Simulation summary

We ran optB88-vdW//r2SCAN+rVV10 on tetrakis(dimethylamido)titanium adsorbed on a full inhibitor layer of acetic acid (bound by AcOH + OH* → C2H3O2* + H2O; 3.4 per nm²) on a-SiO2 (4.1 OH/nm²) (A = 1.45 nm² per cell) (remark: not checked against measurements; one patch of a glass that a learned potential made; the slab has a lower form) and found that its energy of molecular adsorption, with negative values meaning bound is -0.98 eV.
When butanethiol adsorbed on β-Si3N4(0001) with surface group densities of 6.0 nm⁻² (OH) and 6.0 nm⁻² (NH) (A = 1.50 nm² per cell) is calculated with HSE06-D3(BJ)//r2SCAN+rVV10 (remark: not checked against measurements; the slab has a lower form), the energy of molecular adsorption, with negative values meaning bound is -0.64 eV.
When tricarbonyl(2,3-dimethylbutadiene)ruthenium adsorbed on a full inhibitor layer of 3-hexyne (bound by hexyne → C6H9* + ½ H2; 2.7 per nm²) on clean (111) facet of Cu (A = 1.48 nm² per cell) is calculated with rev-vdW-DF2//r2SCAN+rVV10 (remark: not checked against measurements), the energy of molecular adsorption, with negative values meaning bound is -0.52 eV.
We ran optB88-vdW//r2SCAN+rVV10 on bis(cyclopentadienyl)ruthenium adsorbed on a-HfO2 (6.7 OH/nm²) (A = 1.19 nm² per cell) (remark: not checked against measurements; one patch of a glass that a learned potential made) and found that its energy of molecular adsorption, with negative values meaning bound is -1.14 eV.